Simulation summary

crystal; space group; functional; computed band gap [eV]
Ag2Ga2SSe3; #5; r2SCANh; 1.69
ordered Sc0.5Ga0.5N; #26; DFT-HSE06; 3.66